Computed values

compound; space group; system; functional; remark; result
monoclinic AuCuPd7; Cm; -; PET-OMAD-S (machine-learned potential); -; compression modulus 189 GPa
tetragonal Ag3La4Sn; I4/mmm; -; r2SCAN+SOC; -; DOS within ~0.2 eV of EF 1.018 states/eV per atom
monoclinic Cd3Se4TeZn2; Cm; -; hybrid DFT (HSE06); -; "crystallographic density Dx 5.488 g/cm^3; mean nearest-neighbour (NN) spacing 2.570 Å; lattice parameter along the a axis 14.11 Å; b-axis lattice constant 4.262 Å; lattice parameter c 10.50 Å; angle β between the conventional lattice vectors a and c 119.2 degrees"
monoclinic GaIn3S2SeTe; Pm; -; AM05; -; formation energy -0.43 eV per atom
orthorhombic SbSc4Te3; Cmmm; neutral native Sc interstitial, 32-atom simulation cell, with respect to the elemental phases; r2SCAN+SOC; doubtful: it includes the strain energy of another functional's geometry; energy of formation 3.09 eV
Ga4AlAs5; I-4; (100) surface, 18.0 Å film; MACE-MPA-0 (machine-learned potential); -; E_surf 0.84 J m⁻²
Nb2V3Al; P63/mmc; Ti substituting for Nb, 1 in 12; EV93; -; DOS within ~0.4 eV of EF 1.128 states/eV per atom
NaIn2BiI6; R3; neutral I vacancy (site 1 of 2), 30-atom cell, from the pure elements; DFT (PBEsol); -; energy of formation 2.11 eV
orthorhombic S3SeSnV; Ima2; -; MACE-MPA-0 (machine-learned potential); -; formation energy -0.54 eV per atom
Zr3InC; C2/m; -; DFT (PBEsol); -; computed band gap 0.00 eV
MgCd3S2Se2; R3m; (11-20) surface, 4.2 Å film; HSE03; -; computed smallest direct gap 3.011 eV
rhombohedral Co3PtSc2; R-3m; -; optB88-vdW; -; "DOS within ~0.4 eV of EF 1.027 states/eV per atom; spin polarisation in the vicinity of the Fermi level -29.00 %; highest spin magnetic moment among all atomic sites 0.956 μB"
tetragonal Cr3Si4; I4/mmm; (110)-oriented surface, 10.7 Å thick film; DFT (PBEsol); -; E_surf 2.06 J m⁻²
tetragonal AgAl6; I4/mmm; neutral Al vacancy (site 1 of 3), 35 atoms/cell; DFT (r2SCAN); -; "average outward breathing displacement of the defect's nearest neighbours -0.040 Å; largest displacement magnitude among host-lattice atoms 0.056 Å"
Ba2CuF6; Cmce; neutral F vacancy (3-fold site), 36-atom cell, from the pure elements; DFT (r2SCAN); -; energy of formation 4.08 eV
hexagonal MoSb2Y6; P-62m; (10-10)-oriented surface, 7.0 Å thick film; BEEF-vdW; -; DOS within ~0.2 eV of EF 0.796 states/eV per atom
rhombohedral BeS5Zn4; R3m; (11-20)-oriented surface, 5.6 Å thick film; GAM; doubtful: it includes the strain energy of another functional's geometry; E_surf 0.40 J m⁻²
KTlSe3; Cmc21; -; WC; doubtful: it includes the strain energy of another functional's geometry; formation energy -0.54 eV per atom
orthorhombic Co5NbRuW; Pmm2; neutral Nb vacancy, 32 atoms/cell; TM; -; DOS within ~0.4 eV of EF 1.128 states/eV per atom
monoclinic Ni2O7PV; Cm; neutral antisite vanadium on the Ni sublattice, 33 atoms/cell; r2SCAN+rVV10; doubtful; computed widest gap in the density of states around EF 1.159 eV
Rb2MgCl2Br2; I4/mmm; -; r2SCAN+rVV10; doubtful: it includes the strain energy of another functional's geometry; formation energy -2.20 eV per atom
Ca4SmB3O10; Cm; Sr substituting for Ca (site 1 of 2), 1 in 8; DFT (r2SCAN); -; total spin moment ms of the cell 10 μB
ScIn2Al3N6; Cm; Hg substituting for Al (site 2 of 3), 1 in 9; DFT (r2SCAN); -; "lattice parameter along the a axis 12.30 Å; b-axis lattice constant 3.341 Å; lattice parameter c 7.868 Å; mean dopant-site bond length (CN = 4) 2.250 Å; change in average atomic volume 2.984 %"
NbPd3Zr4; -; (110) thin film, thickness of about 7 Å, with substitution of the outermost Pd by Ag; hybrid DFT (HSE06); -; work function 4.12 eV